Calculated properties

At the DD-RSH-CAM level, chlorine at the sulfur position in orthorhombic Sb2S3 (Wyckoff position 4c, coordinated by 3 Sb at an average distance of 2.75 Å) shows a d_NN(Cl–Sb) at q = +1 of 2.74 Å, a Cl off-site displacement, q = +1 of 0.05 Å, a d_NN(Cl–Sb) at q = -1 of 2.50 Å and a Cl off-site displacement, q = -1 of 0.16 Å.